am-InGaZnO4, Zn atom (bonded to 4 O; 3.76 Å from the defect) at an O vacancy (charge 0; the missing O was bonded to 1 In and 3 Zn; nearest metals Zn at 1.7 Å, Zn at 1.9 Å, In at 2.0 Å, Zn at 2.5 Å and Ga at 3.5 Å) by DFT-r2SCAN (remark: such values missed their lab check; a learned potential made the glass; it may ionize in a larger cell) → zinc-67 quadrupolar coupling C_Q 16.9 MHz, asymmetry parameter η of the electric field gradient tensor 0.79
amorphous indium zinc oxide with an atomic In:Zn ratio of 1:3, Zn atom (bonded to 4 O; 3.95 Å from the defect) at an O vacancy (charge +2; the missing O was bonded to 2 In and 2 Zn; nearest metals In at 2.2 Å, Zn at 2.5 Å, Zn at 2.5 Å, In at 2.7 Å and In at 3.2 Å) by DFT-r2SCAN (remark: such values missed their lab check; a learned potential made the glass; the sign means little, as η is near 1) → zinc-67 quadrupolar coupling C_Q 8.6 MHz, asymmetry parameter η of the electric field gradient tensor 0.93